| Crystal | Symmetry | System | Theory | Remark | Result |
|---|---|---|---|---|---|
| hydroxylated monoclinic HfO2(-111) slab carrying 2.3 bridging and 2.3 terminal OH groups per square nanometer | - | band of the Mo-O stretch of O bonded to two Hf and Mo (mixed with the symmetric Hf-O stretch of O bonded to two Hf and Mo; one mode per cell) at the reacting site before the step O-MoF5* + H2O → O-MoF4(OH)* + HF (earlier: MoF6 binds at O-H and loses F as HF), 1.3 nm² cell | rev-vdW-DF2 | such values missed their lab check in r2SCAN+rVV10; other bonds also changed, which the equation doesn't show | harmonic wavenumber 673 cm-1 |
| reaction Ru(C6H6)(tmm)* → Ru(CH2C(CH)CH2)(C6H6)* + H* on Ru(0001) precovered with 7.5 CO per nm² | - | 1.59 nm² cell, tmm: trimethylenemethane | harmonic transition-state theory on optB88-vdW//rev-vdW-DF2 | the same calculation in rev-vdW-DF2 missed its lab check on clean surfaces' barriers; may be too fast, as any rise to the separated fragments isn't counted | lg(k_fwd/s⁻¹) at 200 °C 10.2; lg(k_fwd/s⁻¹) at 300 °C 10.7; lg(k_fwd/s⁻¹) at 400 °C 11.0 |
| tungsten(IV) sulfide (WS2) | - | recoil event initiated on the tungsten sublattice, 2H polytype, bonded to 6 S, 150-atom cell at 0 K, at r2SCAN+rVV10's lattice, kicked about 3° off [0001], 48° from pointing at a bonded neighbour, on a line that passes 0.2 Å from the S atom 4.7 Å ahead, one trajectory after a recoil of 15.7 eV | r²SCAN molecular dynamics | - | time of maximum potential energy 168.0 fs; recoil atom displacement at peak potential energy 2.62 Å; shortest S-S interatomic distance in the supercell during the trajectory 2.30 Å; S–W distance of closest approach in the simulation cell 2.04 Å; shortest W-W interatomic distance in the supercell during the trajectory 3.03 Å |
| cod adsorbed on Al/Cu-terminated η2-CuAl(001) (axes b < c < a) | - | cod: 1,5-cyclooctadiene | rev-vdW-DF2 | this method missed its lab check | adsorption energy ΔE_ads (exothermic negative) -1.38 eV; formation energy (reference species: CH4(g), H2(g)) 6.81 eV |
| Cd2La3As6 | C2/m | r2SCAN structure, axes b < c < a | r²SCAN + Boltzmann transport with a constant mean free path | this method missed its lab check; the mean Hall coefficient's sign depends on the scattering that is assumed; so anisotropic that a polycrystal's value can lie far from the mean; numerically unsure, as it hardly conducts in one direction | direction-averaged ordinary low-field Hall coefficient RH at 295 K (negative for electrons) -21.9 ×10⁻¹⁰ m³/C |
| outward diffusion of F at the Ni/Si-terminated NiSi(111) surface | - | axes b < a < c, the most weakly bound atom of an adsorbed layer of 5.2 F atoms/nm² (4 per cell), with the others left on the surface, from its most stable site 2.15 to 4.3 Å deep to that up to 2.15 Å deep | rev-vdW-DF2 | not checked against measurements | overall activation barrier Ea (not ZPE-corrected) 0.77 eV; zero-point energy correction to the barrier -0.01 eV |
| (001) facet of SnF4 | - | ligand transfer F* + Sn(acac)2 → acac* + SnF(acac), which hands acac to a top Sn atom (originally bonded to 6 F), 1.65 nm² cell | HSE06-D3(BJ)//r²SCAN+rVV10 | r2SCAN+rVV10 missed its lab check on barriers; a higher saddle may lie on the way; the saddle covers only a later part of the step | reaction barrier with respect to the path's starting point 0.03 eV; TS energy relative to separated reactants -1.34 eV; overall energy barrier, desorption included (largest energy rise from any state to any later state) 0.79 eV |
| AlN (P63mc) at a doping level of 1.3×10²¹ cm⁻³ (2.78% substitution of Al by In) | - | periodic array of neutral dopants, at the undoped r2SCAN lattice, no spin-orbit coupling | r²SCAN | the same calculation in HSE06 missed its lab check | calculated Δ(EC − EV) on doping for the host-like band edges -0.234 eV |
| interstitial H near the interface of HfO2 on GaN(0001) | - | 2.5 Å into the GaN from interface 1, the Ga face, (0001), of GaN against HfO2, bonded to 1 N at charge +1, bonded to 3 Ga at charge -1 | HSE | one site in one model; shallow levels aren't counted | stable charge state q at EF = EV (GaN) 1 e; favored charge state under n-type-limit conditions, EF = EC of GaN -1 e |
| amorphous In-Ga-Zn-O (In:Ga:Zn = 3:2:1) | - | O atom (bonded to 1 In, 1 Ga and 2 Zn; to 2 Ga and 1 Zn without the defect; 3.62 Å from the defect) at interstitial H (charge -1; as a hydroxyl; nearest metals Ga at 2.3 Å, In at 2.5 Å, Ga at 2.5 Å, In at 2.6 Å and In at 2.9 Å) | r²SCAN | not checked against measurements; a learned potential made the glass; metals trap two of the electrons, and in HSE06 such forms are almost never as stable as charge +1; includes a lasting rearrangement of the glass; without the cell's charged background, about 0.2 eV higher per unit of positive charge; with the core hole its sign may differ | initial-state chemical shift of the O 1s binding energy from its mean in the defect-free film -0.21 eV; initial-state oxygen 1s core-electron binding energy minus that of the same atom without the defect -0.50 eV |
| cubic scandium sesquioxide | - | titanium–vacancy complex (Ti(Sc)–V(Sc)), in the lowest form on its migration path | GGA-PBEsol | a rival form or path lies close; not checked against measurements | lowest principal value of the elastic dipole tensor for q = -2, EF = E_VBM (positive = expansive) -1.9 eV; middle eigenvalue of the elastic dipole tensor, charge state -2, EF at the valence band maximum (positive for lattice expansion) 1.1 eV; largest eigenvalue of the defect force-dipole tensor at charge -2, with the Fermi level at the valence band edge (positive when the defect expands the lattice) 7.1 eV |
| clean (001) face of TiSi2 in the C54 structure | - | W atom (in C6O5W; bonded to 6 C) of reacted W(CO)6 (split into C6O5W (on Si and Ti) and O (on Si and Ti)), coverage 0.64 per nm² | r²SCAN+rVV10 | the thin slab distorts; the surface is metastable, as it has a lower form; other products may be lower | minimum W–C bond length 1.99 Å; length of the longest tungsten–carbon bond 2.28 Å; vertical position with respect to the top non-H surface atom prior to adsorption 2.9 Å |
| the transition state of the gas-phase protolysis WCl2F4 + HCl → WCl3F3 + HF | - | singlet path | ωB97X-D3(BJ) | - | H-F distance (forming bond) 1.22 Å; Mayer bond order of the forming H-F bond 0.34 |
| (0001) surface of β-Si3N4 covered with NH2 (6.0 nm⁻²) and NH (6.0 nm⁻²) | - | reaction N-H* + Al(OiPr)3 → N-Al(OiPr)2* + iPrOH (first ligand exchange), 1.50 nm² cell | HSE06-D3(BJ)//r²SCAN+rVV10 with a ωB97M-V cluster correction | not checked against measurements | adsorption energy E_ads of the reactant (negative = exothermic) -2.40 eV; energy of the separated products relative to the separated reactants -0.13 eV; E(adsorbed products before desorption) − E(separated reactants) -1.66 eV; desorption energy E_des of the gaseous product 1.53 eV |
| BaTiO3–CaTiO3 perovskite superlattice with (111) orientation | - | 3 and 1 cation planes in turn, stress-free, space group P1, pseudocubic axes a ≤ b ≤ c | r²SCAN+rVV10 | not checked against measurements; the cell is polar, so this may be a frozen ferroelectric's response | formal-charge ionic polarization 29.8 μC cm⁻² |
| MFM capacitor of o-phase (Pca21) Hf0.5Zr0.5O2 (001) with its NbN(001) top and bottom electrodes shorted | - | 8 cation planes thick, ordered alloy, rock-salt NbN strained to fit the film, abrupt single-domain model, polarization counted from cubic fluorite | RPBE on r²SCAN+rVV10 geometries | not checked against measurements; the electrode is strained by up to 6.6%; the film became distorted at an interface | electric field in the film perpendicular to the interfaces (positive in the polarisation direction) -6.1 MV/cm |
| the reaction Ir(C2H4)2(Cp)* → Ir(C2H4)2* + (Cp)* on Ir(111) precovered with 1.2 (Cp) per nm² | - | 1.61 nm² cell | r²SCAN+rVV10//rev-vdW-DF2 | the same calculation in rev-vdW-DF2 missed its lab check on clean surfaces' barriers; DFT didn't follow the whole path | forward activation barrier from the adsorbed reactant 0.88 eV |
| aqueous Si-O scission with the H3PO4/H3O⁺ pair as the etchant (Si(OSiH3)(OH)2-OSiH3 cluster for SiO2) | - | 3 further explicit waters, etchant at 1 mol/L, its parts already together, associative path | LC-ωPBE-D3(BJ)/SMD//B3LYP-D4 | this method missed its lab check; the change with temperature is unreliable | common logarithm of the transition-state theory (TST) rate per bond per second with 1 molar pre-associated etchant at 80 °C 0.3; common logarithm of the transition-state theory (TST) rate per bond per second with 1 molar pre-associated etchant at 160 °C 0.5 |
| α-cristobalite SiO2(101) with OSiMe3 and OH coverages of 2.4 and 2.4 nm⁻² | - | N atom (in a molecule with no bond to the surface; bonded to H, N and C; donating an H bond to O) of intact adsorbed benzotriazole, coverage 0.61 per nm² | HSE06 ΔSCF on r²SCAN+rVV10 geometries | its lab check passed, but had no case like this; one of several forms of this termination | N 1s BE (vs. E_vac of the adsorbate-free surface, one-point calibration to experiment) 406.07 eV |
| polar o-HfO2 co-doped with cation-site Gd (12.5%) and anion-site F (6.25%) | - | stress-free, one quasi-random Hf28Gd4O60F4 cell, single domain, axis 1 the long one and 3 along the polarization as counted from fluorite | r²SCAN | not checked against measurements | C44 85 GPa; C55 83 GPa; C66 117 GPa |
| disilicon dinitride oxide (Si2N2O) | Cmc21 | chromium replacing silicon (Cr(Si)), net spin 3 μB at charge -1 and 4 μB at charge -2 | HISS | such values missed their lab check | vertical transition energy for radiative electron capture, initial charge state -1 0.95 eV; Franck-Condon photoionization energy for electron release from charge -2 3.07 eV; vertical emission energy for radiative hole capture at charge state -2 4.36 eV; vertical valence-band-to-defect transition energy, initial charge -1 6.48 eV |
| amorphous In-Ga-Zn-O (In:Ga:Zn = 1:4:1) | - | O atom (bonded to 1 In, 1 Ga and 2 Zn; 3.46 Å from the defect) at interstitial H (charge +1; as a hydroxyl; nearest metals Ga at 2.3 Å, Zn at 2.4 Å, Zn at 2.4 Å, Ga at 2.7 Å and Ga at 3.0 Å) | r²SCAN | not checked against measurements; a learned potential made the glass; without the cell's charged background, about 0.2 eV higher per unit of positive charge; with the core hole its sign may differ | initial-state chemical shift of the O 1s binding energy from its mean in the defect-free film -0.02 eV; initial-state oxygen 1s core-electron binding energy minus that of the same atom without the defect -0.02 eV |
| clean rutile TiO2(110) | - | C atom (in C5H7O2; bonded to O and 2 C; one of 2 alike) of reacted acetylacetone (enol) (split into C5H7O2 (on Ti) and H (on O)), coverage 0.87 per nm² | r²SCAN on r²SCAN+rVV10 geometries | other products may be lower | Q_Bader of C (ground state) 0.76 e; q_Bader(C) with the core hole (hole charge included) -0.37 e; gain in QTAIM electron population of the adsorbate due to the core hole (exaggerates the charge transfer) 0.26 |
| an As vacancy near the interface of pseudomorphic In0.5Ga0.5As on InP(001) | - | 9.6 Å into the In0.5Ga0.5As from interface 2, at a site bonded to 2 Ga + 2 In | HISS | one site in one model; not converged with the cell's size; the same calculation in HSE06 missed its lab check | spacing of the (q/q−1) and (q+1/q) charge transition levels, U_eff = ε(q/q−1) − ε(q+1/q), at q = 0 -0.04 eV; spacing of the (q/q−1) and (q+1/q) charge transition levels, U_eff = ε(q/q−1) − ε(q+1/q), at q = -1 0.45 eV |